Computed values

| Crystal | Symmetry | System | Method | Remark | Result |
|---|---|---|---|---|---|
| cubic ZrV2O7 | Pa-3, no. 205 | neutral vanadium vacancy (Vac_V), V-rich growth conditions | DFT (r2SCAN) | - | defect formation energy 12.08 eV |
| CdAl4As4Se | R3m, no. 160 | magnesium on the aluminum site (Mg_Al), Wyck. 3a, frac. coords. 0 0 0.59, most defect-favoring growth limit | r²SCAN with HSE06 band edges | further charges may be stable | formation energy with Fermi level in mid gap 0.43 eV |
| Ge3N4 | P31c, no. 159 | gallium on the germanium site (Ga_Ge), 6c (0.09, 0.83, 0.3) | r²SCAN with HSE06 band edges | further charges may be stable | unpaired electrons (charge 0) 1; unpaired electrons (charge -1) 0.00 |
| Ca2CuO3 | Immm, no. 71 | neutral copper vacancy (V_Cu), Cu-rich growth conditions | DFT (r2SCAN) | - | defect formation energy 1.76 eV |
| Ta0.067Si0.933C | F-43m, no. 216 | random solid solution | DFT (r2SCAN) | - | volume 10.6 Å³ per atom |
| ZnBe3Te4 | P-43m | Li on Zn's site, in the growth that favours it most | r²SCAN with HSE06 band edges | - | formation energy with Fermi level in mid gap -0.14 eV |
| MoO0.133Te1.867 | P63/mmc, no. 194 | random solid solution | r²SCAN+rVV10 | The cell didn't keep the structure that is given, since its atoms moved up to 0.9 Å from their sites, so its values are those of a distorted form | energy of formation -0.38 eV per atom |
| (001)-oriented Sc2V2O7 surface | P-1, no. 2 | O-terminated, with ScO beneath, from the bulk band edges | r²SCAN+U | - | ionization potential 4.82 eV |